Computed values

InGa5Se5S [Cm], nanosheet, 2L; LDA (remark: doubtful); conduction band minimum below the vacuum level: 4.2 eV
ZrNbTa2Ge2 [P4mm]; GAM; average volume per atom: 18 Å3/atom